Calculated properties

Calculations on BaSrSbI (11-20) (R3m) (4.9 Å film) with HSE06 yield a CBM depth below vacuum of 2.07 eV.
With HISS, we obtain for TlCdInBr$_{6}$ (11-20) (P312) (10.5 Å film) a CBM depth below vacuum of 3.64 eV.
With r2SCAN, we obtain for Hf$_{2}$N$_{2}$Se (010) (Immm) (12.3 Å film) a CBM depth below vacuum of 2.90 eV.
Calculations on a 2D slab of Ga$_{6}$Se$_{5}$S with HISS (remark: doubtful) yield a CBM depth below vacuum of 3.30 eV.
With HSE06, we obtain for the (010) surface of ZrTiTe3 (P21/m) (7.6 Å film) (remark: doubtful: this k-mesh is coarse for a metal) a CBM depth below vacuum of 4.49 eV.
With LDA, we obtain for the (11-20) surface of Cr2InCl6 (P-31m) (12.4 Å film) a CBM depth below vacuum of 5.60 eV.
Calculations on MgGa$_{2}$GeN$_{4}$ (100) (I-42m) (9.2 Å film) with HSE06 yield a CBM depth below vacuum of 5.67 eV.
With mBEEF, we obtain for lead sesquioxide (001) (Pnma) (5.9 Å film) a CBM depth below vacuum of 3.93 eV.
Calculations on a slab model of the (100) surface of CsVS$_{3}$ (about 10 Å thick (on the ordered crystal's own axes), with Se for the outermost S) with PBEsol yield a CBM depth below vacuum of 4.07 eV.
With LDA, we obtain for a 2D slab of Sn$_{4}$GeSSe$_{9}$ (Cm) (1 layer) (remark: doubtful) a CBM depth below vacuum of 5.68 eV.
Calculations on a (010) film of GaAlN2 (about 8 Å thick, with B for the outermost Ga) with HSE06 yield a CBM depth below vacuum of 3.48 eV.
With PBEsol, we obtain for CdSn$_{5}$Se$_{6}$ (010) (C2/m) (12.5 Å film) a CBM depth below vacuum of 4.02 eV.
With HSE06, we obtain for the (110) surface of InAlBP3 (Pmn21) (10.5 Å film) a CBM depth below vacuum of 4.12 eV.
With HSE06, we obtain for the (010) surface of CaP4 (P21/c) (7.7 Å film) a CBM depth below vacuum of 3.34 eV.
With r2SCAN+rVV10, we obtain for TlCdSbBr$_{6}$ (11-20) (P312) (3.6 Å film) a CBM depth below vacuum of 4.27 eV.
Calculations on TlZnCl$_{3}$ (001) (C2/m) (19.4 Å film) with vdW-DF3-opt1 (remark: doubtful: the cell may not be fully relaxed) yield a CBM depth below vacuum of 3.21 eV.
Calculations on MgZn$_{2}$Te$_{3}$ (010) (Cc) (13.2 Å film) with LDA yield a CBM depth below vacuum of 3.70 eV.
With LDA, we obtain for a 2D slab of InSbS (C2/m) (2 layers) a CBM depth below vacuum of 4.08 eV.
With PBEsol, we obtain for a 2D slab of Mo$_{3}$S$_{2}$Se$_{4}$ (remark: doubtful) a CBM depth below vacuum of 3.66 eV.
With HSEsol, we obtain for a neutral selenium vacancy ($\mathrm{V_{Se}}$) in a sheet of Hf$_{2}$SnSe$_{6}$ (36-atom cell) a CBM depth below vacuum of 5.27 eV.
With PBEsol, we obtain for the (001) surface of SrAuP (P213) (13.1 Å film) a CBM depth below vacuum of 3.61 eV.
With vdW-DF3-opt2, we obtain for the (100) surface of Cu2HfS2Se (C2/m) (9.2 Å film) a CBM depth below vacuum of 4.01 eV.
With PBEsol+D3(BJ), we obtain for GaBiO$_{4}$ (010) (Cmmm) (10.1 Å film) a CBM depth below vacuum of 7.40 eV.
Calculations on the (110) surface of AgIn2SbTe2 (Cmc21) (13.7 Å film) with TM yield a CBM depth below vacuum of 3.95 eV.
With SCAN, we obtain for ordered MgSe$_{0.5}$Te$_{0.5}$ (11-20) (R-3m) (8.0 Å film) a CBM depth below vacuum of 3.57 eV.
With HISS+SOC, we obtain for CdHg$_{2}$SeTe$_{2}$ (100) (Cmc2$_{1}$) (20.2 Å film) a CBM depth below vacuum of 4.50 eV.
Calculations on Cd$_{2}$Zn$_{3}$S$_{2}$Se$_{3}$ (100) (Imm2) (6.0 Å film) with HSE06 yield a CBM depth below vacuum of 3.61 eV.
With HISS, we obtain for a sheet of HfTiSnS6 (Cm) (1 layer) a CBM depth below vacuum of 5.49 eV.
With LAK, we obtain for a slab model of the (001) surface of strontium sulfide (about 15 Å thick, with Zn for the outermost Sr) a CBM depth below vacuum of 6.04 eV.
Calculations on LiSn$_{3}$BiTe$_{5}$ (11-20) (R3m) (6.6 Å film) with N12 yield a CBM depth below vacuum of 3.89 eV.
Calculations on a 2D slab of SnGeS$_{2}$Se$_{2}$ (P2$_{1}$/m) (1 layer) with r2SCAN+rVV10 (remark: doubtful) yield a CBM depth below vacuum of 5.77 eV.
Calculations on the (100) surface of Mg2AgGaS4 (I-42m) (11.4 Å film) with PBEsol yield a CBM depth below vacuum of 4.77 eV.